Simulation summary

r2SCAN, harmonic predicts that CsK<sub>2</sub>Fe<sub>8</sub>Te<sub>8</sub> [No. 71] has a lowest optical phonon at Γ (negative if imaginary) by r2SCAN of 18 cm⁻¹, a highest phonon at Γ without the LO shift by r2SCAN of 241 cm⁻¹, a lowest phonon among the waves that double the cell (negative if imaginary) by r2SCAN of 8 cm⁻¹, a most imaginary phonon (negative, or 0 if there is none) by r2SCAN of 0 cm⁻¹, a top of the phonon spectrum by r2SCAN of 242 cm⁻¹ and a mean phonon frequency by r2SCAN of 125 cm⁻¹.
HSE06 with independent particles gives SrZrSe<sub>3</sub> [No. 62] an electronic permittivity by independent particles on HSE06's bands of 7.85 and an absorption coefficient at 248 nm on HSE06's bands of 61.41 per μm.
AMSET without the carriers' screening of phonons (r2SCAN's bands fitted to HSE06's, with spin-orbit coupling) predicts that Bi2SeS2 [Pnma] has a share of polar phonons in the pure crystal's scattering of holes at 900 K of 94 %, a ratio of the best axis's peak power factor with holes at 900 K by AMSET to the worst axis's at that doping of 3.9, a peak power factor with holes at 900 K by AMSET along the best axis of 7.4 μW/(cm K²), a conductivity with 10¹⁹ holes per cm³ at 900 K by AMSET of 2 S/cm and a mobility with 10¹⁹ holes per cm³ at 900 K by AMSET of 1 cm²/(V s).
QSGW predicts that zinc-blende RuC has a least direct gap by QSGW of 1.34 eV.
r2SCAN+rVV10 gives the (101) surface of CuPt3O4 [Cmmm] a surface energy of 1.7 J/m².
r2SCAN, for the best-conducting or the mean polarisation gives Ba<sub>2</sub>SrC<sub>6</sub>F<sub>5</sub> [No. 156] an energy of the lowest plasmon for the best-conducting or the mean polarisation of 2.20 eV.
r2SCAN+rVV10 predicts that Sc2TcAl [Fm-3m] has a formation energy of -0.4 eV per atom.
r²SCAN predicts that Sm<sub>6</sub>BeI<sub>12</sub> [No. 148] has a density of 5.17 g/cm³ and an energy above competing phases of 53 meV/atom.
r²SCAN predicts that ZnGa4ON4 [P3m1] has a lattice thermal conductivity in its best direction at 300 K by the Boltzmann equation in r2SCAN of 83.72 W/(m K).
PBEsol+DMFT at 600 K predicts that CaMgMnTi<sub>3</sub>O<sub>8</sub> [No. 160] (double counting: following, bands: pbesol, kelvin: 600) (remark: with mostly assumed scattering) has a paramagnet's power factor at 600 K by DMFT of 12.5 μW/(cm K²) and a paramagnet's electronic thermal conductivity at 600 K by DMFT of 3.0 W/(m K).
r²SCAN predicts that RuIrBe2GaGe [P4mm] has a density of 10.40 g/cm³, an energy above competing phases of 110 meV/atom, a cohesive energy of 5.00 eV/atom and a states at Fermi level of 0.13 per eV per atom.
r²SCAN predicts that a (210)-oriented surface of LiRu<sub>2</sub>Si [No. 225] has a work function of 3.7 eV.
HSE gives BaSr<sub>3</sub>Si<sub>2</sub>O<sub>8</sub> [No. 2] a computed least direct gap of 6.39 eV.
r²SCAN predicts that Rb2Ba2SbP [P-6m2] has a formation energy of -0.9 eV per atom.
r²SCAN gives MgHf<sub>3</sub>CN<sub>3</sub> [No. 221] a shear modulus of 198 GPa and a Young's modulus of 469 GPa.
Boltzmann equation in r2SCAN gives ZnBeTe<sub>2</sub> [No. 122] (temperature: 300) a mean lattice thermal conductivity in r2SCAN at 300 K of 15.9 W/(m K), a lattice thermal conductivity in its worst direction at 300 K by the Boltzmann equation in r2SCAN of 15.10 W/(m K), a ratio of the best direction's lattice thermal conductivity to the worst's at 300 K by the Boltzmann equation in r2SCAN of 1.08, a mean width of the phonons, as a share of their frequency, at 300 K by the Boltzmann equation in r2SCAN of 0.53 % and a share of the lattice thermal conductivity that is tunnelling between modes at 300 K by the Boltzmann equation in r2SCAN of 0.93 %.
HSE gives MgAs<sub>2</sub>O<sub>4</sub> [No. 135] a formation energy of -1.7 eV per atom.
r²SCAN gives Li<sub>4</sub>Mg<sub>2</sub>AlSi [No. 115] a net magnetic moment of 0.0 μB per atom.
r2SCAN+rVV10 gives PtCr2Se6 [P-31m] a net magnetic moment of 0.5 μB per atom.
r²SCAN predicts that the (0001) surface of Pt6SbAsTe2 [R3m] has a surface energy of 0.1 J/m².
HSE gives K<sub>2</sub>Zn<sub>3</sub>Sn<sub>2</sub>Sb<sub>6</sub> [No. 82] a computed band gap of 0.7 eV.
HSE predicts that Cd<sub>2</sub>SeS [No. 122] has a computed least direct gap of 1.75 eV, a computed band gap with spin-orbit coupling of 1.67 eV, a density of 5.14 g/cm³ and an energy above competing phases of 5 meV/atom.
r2SCANh gives Cs<sub>2</sub>Ge<sub>4</sub>O<sub>9</sub> [No. 176] a formation energy of -1.9 eV per atom.
r²SCAN gives ScReB<sub>4</sub> [No. 55] a net magnetic moment of 0.0 μB per atom.
r²SCAN predicts that ScTc<sub>2</sub> [No. 227] has a volume of 17 Å³ per atom.
r2SCAN, harmonic gives NaTl<sub>2</sub>ScF<sub>6</sub> [No. 225] a top of the phonon spectrum by r2SCAN of 529 cm⁻¹, a lowest phonon among the waves that double the cell (negative if imaginary) by r2SCAN of 31 cm⁻¹, a ratio of the lowest phonon gap's upper edge to its lower (1 if there is no gap) by r2SCAN of 1.3, a root-mean-square displacement of F along one axis at 0 K by r2SCAN of 0.0791 Å, a mean frequency of F's phonons by r2SCAN of 226 cm⁻¹ and a mean force constant of F by r2SCAN of 82 N/m.
r²SCAN predicts that the (10-1) surface of Ca6Al4Sb7As [Pm] has a surface energy of 0.6 J/m².
r²SCAN predicts that Hf<sub>3</sub>SiO<sub>8</sub> [No. 121] has a computed band gap of 5.2 eV.
r²SCAN gives TiNbS<sub>3</sub> [No. 156] a formation energy of -1.4 eV per atom.
r²SCAN gives a (101)-oriented surface of Li<sub>2</sub>SrGeS<sub>4</sub> [No. 121] a surface energy of 0.6 J/m².
r²SCAN predicts that Cs<sub>2</sub>SnGe [No. 112] has a net magnetic moment of 0.0 μB per atom.
r2SCAN+rVV10 predicts that a (0001)-oriented surface of 2H-NbTe<sub>2</sub> [No. 194] has a surface energy of 0.2 J/m².